DFT results

Formula & Case & Functional & Remark & Result \\
\hline
amorphous In-Zn oxide (In:Zn = 2:1) & Zn atom (bonded to 4 O; 3.10 Å from the defect) at two interstitial H from a split H2 (charge 0; as one H on metal and a hydroxyl; the metals nearest to either H are Zn at 1.6 Å, Zn at 1.7 Å, In at 2.6 Å, Zn at 2.6 Å and In at 2.6 Å) & LAK on r²SCAN geometries & such values missed their lab check; a learned potential made the glass; the sign means little, as η is near 1 & electric quadrupole interaction constant C_Q(⁶⁷Zn) -10.6 MHz \\
In-Ga-Zn oxide (amorphous, 1:1:2 metal atomic ratio) & Zn atom (bonded to 4 O at 1.94 to 1.97 Å), quenched structure 7, no defects & r²SCAN & such values missed their lab check; a learned potential made the glass; the sign means little, as η is near 1 & electric quadrupole interaction constant C_Q(⁶⁷Zn) 15.9 MHz; η$_Q$ 0.95 \\